Simulation summary

formula; case; theory; remark; result
amorphous In-Ga-O with In:Ga = 1:1; "In atom (neighbours O at 2.07, 2.19, 2.22 and 2.60 Å; nearest metal Ga at 2.89 Å; 3.34 Å from the defect) with the most spin in its sphere at an O vacancy holding one H (charge 0; as H on metal; the missing O was bonded to 3 In; nearest metals In at 1.9 Å, In at 2.1 Å, Ga at 3.2 Å, In at 3.3 Å and In at 3.5 Å)"; HSE06 on r2SCAN geometries; "a learned potential made the glass; it may ionize in a larger cell; this form is never the stable one in HSE06"; "local s spin magnetization inside the PAW sphere 0.286 electrons; p spin population ρp inside the atom's PAW sphere 0.065 electrons; net spin of d character in the atom's projector augmented-wave sphere 0.005 electrons"
amorphous InGaZnO4 (cooled at 270 K/ps); "Ga atom (neighbours O at 1.83, 1.85, 1.87 and 1.93 Å; nearest metal Zn at 3.19 Å; 2.29 Å from the defect) at interstitial H (charge 0; as H on metal; nearest metals Zn at 1.8 Å, Ga at 2.3 Å, Zn at 2.4 Å, Ga at 2.5 Å and Ga at 3.3 Å)"; HSE06 on r2SCAN geometries; "a learned potential made the glass; the structure isn't a minimum in HSE06; this form is never the stable one in HSE06"; "local s spin magnetization inside the PAW sphere -0.003 electrons; p spin population ρp inside the atom's PAW sphere -0.005 electrons; net spin of d character in the atom's projector augmented-wave sphere 0.001 electrons"
amorphous In-Ga-O with In:Ga = 2:1; "O atom (neighbours Ga at 2.02 Å (which has 5 O), In at 2.07 Å (4 O), In at 2.11 Å (5 O); 2.94 Å from the defect) at an O vacancy (charge +1; the missing O was bonded to 4 In; nearest metals In at 2.1 Å, In at 2.2 Å, In at 2.4 Å, In at 2.5 Å and Ga at 3.4 Å)"; r2SCAN; "a learned potential made the glass; it may ionize in a larger cell; this form is never the stable one in HSE06"; "local s spin magnetization inside the PAW sphere 0.006 electrons; p spin population ρp inside the atom's PAW sphere 0.055 electrons"
a-InGaZnO (In:Ga:Zn = 5:1:3); "In atom (neighbours O at 2.03, 2.05, 2.10 and 2.12 Å; nearest metal In at 3.18 Å; 2.35 Å from the defect) at an O vacancy (charge +1; the missing O was bonded to 4 In; nearest metals In at 2.0 Å, In at 2.3 Å, In at 2.4 Å, In at 2.6 Å and In at 3.7 Å)"; r2SCAN; "a learned potential made the glass; it may ionize in a larger cell; this form is never the stable one in HSE06"; "local s spin magnetization inside the PAW sphere 0.005 electrons; p spin population ρp inside the atom's PAW sphere 0.001 electrons; net spin of d character in the atom's projector augmented-wave sphere 0.003 electrons"
a-InGaZnO (In:Ga:Zn = 1:3:2); "Zn atom (neighbours O at 1.93, 2.05 and 2.08 Å; nearest metal Zn at 2.82 Å; 2.65 Å from the defect) with the most spin in its sphere at an O vacancy holding one H (charge 0; as H on metal; the missing O was bonded to 2 Ga and 1 Zn; nearest metals Ga at 1.8 Å, Ga at 1.9 Å, Zn at 2.6 Å, Ga at 3.5 Å and Zn at 3.6 Å)"; LAK on r2SCAN geometries; "a learned potential made the glass; this form is never the stable one in HSE06"; "local s spin magnetization inside the PAW sphere 0.099 electrons; p spin population ρp inside the atom's PAW sphere 0.065 electrons; net spin of d character in the atom's projector augmented-wave sphere -0.005 electrons"
amorphous In-Ga oxide (In:Ga = 1:5); "O atom (neighbours Ga at 1.89 Å (which has 4 O), In at 2.20 Å (5 O), In at 2.27 Å (6 O), In at 2.34 Å (6 O); 3.32 Å from the defect) at an O vacancy holding one H (charge 0; as H on metal; the missing O was bonded to 1 In and 2 Ga; nearest metals Ga at 1.9 Å, In at 2.1 Å, Ga at 2.1 Å, Ga at 3.1 Å and Ga at 3.6 Å)"; HSE06 on r2SCAN geometries; "a learned potential made the glass; this form is never the stable one in HSE06"; "local s spin magnetization inside the PAW sphere 0.007 electrons; p spin population ρp inside the atom's PAW sphere 0.043 electrons"
amorphous Ga-Zn-O with Ga:Zn = 2:1; "Ga atom (neighbours O at 1.89, 1.89 and 1.91 Å; nearest metal Ga at 2.78 Å; 1.73 Å from the defect) with the most spin in its sphere at an O vacancy (charge +1; the missing O was bonded to 2 Ga and 1 Zn; nearest metals Zn at 1.6 Å, Ga at 1.7 Å, Ga at 2.7 Å, Ga at 3.2 Å and Ga at 3.5 Å)"; HSE06 on r2SCAN geometries; "a learned potential made the glass; this form is never the stable one in HSE06"; "local s spin magnetization inside the PAW sphere 0.126 electrons; p spin population ρp inside the atom's PAW sphere 0.123 electrons; net spin of d character in the atom's projector augmented-wave sphere 0.006 electrons"
amorphous In-Ga-Zn oxide (In:Ga:Zn = 1:1:4); "Zn atom (neighbours O at 1.95, 1.96, 1.97 and 2.01 Å; H at 1.77 Å; nearest metal Zn at 2.92 Å; 1.77 Å from the defect) at interstitial H (charge 0; as H on metal; nearest metals Zn at 1.8 Å, Zn at 2.0 Å, In at 2.4 Å, Zn at 2.6 Å and In at 3.0 Å)"; LAK on r2SCAN geometries; "a learned potential made the glass; the structure isn't a minimum in HSE06; this form is never the stable one in HSE06"; "local s spin magnetization inside the PAW sphere -0.013 electrons; p spin population ρp inside the atom's PAW sphere -0.012 electrons; net spin of d character in the atom's projector augmented-wave sphere 0.094 electrons"
amorphous Ga-Zn oxide (Ga:Zn = 1:1); "O atom (neighbours Ga at 1.90 Å (which has 4 O), Ga at 1.96 Å (4 O), Zn at 1.99 Å (3 O), Zn at 2.19 Å (4 O); 2.9 Å from the defect) at an O vacancy holding one H (charge 0; as H on metal; the missing O was bonded to 1 Ga and 2 Zn; nearest metals Ga at 1.6 Å, Zn at 1.7 Å, Zn at 2.3 Å, Ga at 3.2 Å and Ga at 3.4 Å)"; HSE06 on r2SCAN geometries; "a learned potential made the glass; this form is never the stable one in HSE06"; "local s spin magnetization inside the PAW sphere 0.004 electrons; p spin population ρp inside the atom's PAW sphere 0.040 electrons"
a-InGaZnO (In:Ga:Zn = 1:1:2); "O atom (neighbours Ga at 1.82 Å (which has 4 O), Ga at 1.86 Å (3 O), Zn at 1.97 Å (4 O); 3.42 Å from the defect) at an O vacancy holding one H (charge 0; as H on metal; the missing O was bonded to 2 Ga and 1 Zn; nearest metals Ga at 1.9 Å, Zn at 2.5 Å, Ga at 2.7 Å, Zn at 3.1 Å and Zn at 3.2 Å)"; LAK on r2SCAN geometries; "a learned potential made the glass; this form is never the stable one in HSE06"; "local s spin magnetization inside the PAW sphere 0.008 electrons; p spin population ρp inside the atom's PAW sphere 0.065 electrons"
a-InGaZnO (In:Ga:Zn = 3:2:1); "In atom (neighbours O at 2.10, 2.11, 2.14, 2.19, 2.20 and 2.33 Å; nearest metal Ga at 3.01 Å; 4.39 Å from the defect) at interstitial H (charge 0; as H on metal; nearest metals Zn at 1.7 Å, Zn at 2.3 Å, Ga at 2.9 Å, Ga at 3.2 Å and Ga at 3.3 Å)"; LAK on r2SCAN geometries; "a learned potential made the glass; the structure isn't a minimum in HSE06; this form is never the stable one in HSE06"; "local s spin magnetization inside the PAW sphere 0.001 electrons; p spin population ρp inside the atom's PAW sphere 0.002 electrons; net spin of d character in the atom's projector augmented-wave sphere 0.002 electrons"
amorphous In-Ga-Zn oxide (In:Ga:Zn = 2:2:1); "Ga atom (neighbours O at 1.82, 1.83, 1.88 and 1.92 Å; nearest metal Ga at 3.08 Å; 2.44 Å from the defect) at interstitial H (charge 0; as H on metal; nearest metals In at 2.3 Å, Ga at 2.3 Å, In at 2.4 Å, Ga at 2.4 Å and Ga at 2.9 Å)"; LAK on r2SCAN geometries; "a learned potential made the glass; this form is never the stable one in HSE06"; "local s spin magnetization inside the PAW sphere -0.003 electrons; p spin population ρp inside the atom's PAW sphere -0.005 electrons; net spin of d character in the atom's projector augmented-wave sphere -0.001 electrons"